Calculated properties

At the PET-MAD-S 1.6 (machine-learned potential) level, tetragonal MgCd2Sn2Te5 (space group I-4m2) shows a formation enthalpy of -0.42 eV per atom.